Simulation summary

DD-r2SCAN gives Au$_{Si}$ in low quartz (silica) (charge-state-specific ground-state geometry) (remark: not checked against measurements) a transition level ε(0/1-) measured from the VBM of 3.59 eV.
HSE06 predicts that Ba on Hf's site in monoclinic HfO2 (P21/c) (charge -1, spin 1/2, about C1 symmetry, nucleus: Hf with 7 O at 2.00 to 2.75 Å, 2.75 Å from the atom with the most spin) (remark: this charge is never the stable one; the isotropic part lacks core polarization) has a hafnium-177 hyperfine interaction tensor eigenvalue closest to zero of -14.7 MHz, a principal component of A(¹⁷⁷Hf) with the second-largest magnitude of -15.5 MHz and a largest-magnitude principal value of the ¹⁷⁷Hf hyperfine tensor of -15.8 MHz.
HSE06 predicts that O interstitial near the interfaces of HfO$_2$ on SiO$_2$ on Si(110) (amorphous SiO$_2$ side, 1.1 Å from Si/SiO$_2$ interface 1 at the upper Si(110) face, 0 charge state bonded to 2 Si, -2 state to 2 Si) (remark: one site in one model; one charge is only metastable; its rebonding leaves an atom further out short of a bond; the defect moves or rebonds away from this site; this method missed its lab check; includes rebonding) has a 1D configuration coordinate offset ΔQ, charge states 0/-1 of 12.9 amu^½ Å.
r2SCAN+rVV10 on rev-vdW-DF2 geometries predicts that an ordered monolayer of the carboxylic acid C3H6O2 (R-COOH → RCOO* + H*, R = ethyl, H* on a surface anion) on adsorbate-free GaN(10$\bar{1}$0) (4.06 × 10¹⁴ molecules/cm², 2 per cell) (remark: not checked against measurements) has a SAM formation energy per molecule vs the unfunctionalized surface and gas-phase precursor (negative if exothermic) of -3.49 eV.
r2SCAN gives Pd substituting for Ti in amorphous TiB$_2$ (average over sites) (remark: not checked against measurements; a learned potential made the glass) a substitution energy relative to bulk Pd and bulk Ti of 1.91 eV.
binary-encounter-Bethe (BEB) theory on G0W0 levels//ωB97X-D3(BJ) gives gaseous S3 (name: trisulfur) (remark: not checked against measurements) a σ$_{ion}$ (total, electron impact, 70 eV) of 11.3 Å², a σ$_{ion}$ (total, electron impact, 100 eV) of 10.5 Å², a σ$_{ion}$ (total, electron impact, 200 eV) of 7.76 Å², a σ$_{ion}$ (total, electron impact, 500 eV) of 4.31 Å² and a σ$_{ion}$ (total, electron impact, 1000 eV) of 2.55 Å².
r2SCAN + T-matrix gives N on O's site in MgO (Fm-3m) (neutral, 1 unpaired electron) (remark: not checked against measurements; leaves out scattering by the defect's spin or reorientation; the change in the bonds probably reaches beyond the atoms calculated) a lowest phonon scattering resonance frequency (sharp or broad) from phase-shift analysis of 11 THz.
PBEsol predicts that ZnS (F-43m) (in tension along [111], other stresses relaxed) has a true tensile stress at 1% strain of 1.22 GPa, a true tensile stress at 2.5% strain of 3.02 GPa, a true tensile stress at 5% strain of 5.94 GPa, a true tensile stress at 7.5% strain of 8.69 GPa, a true tensile stress at 10% strain of 11.1 GPa and a true tensile stress at 12.5% strain of 12.8 GPa.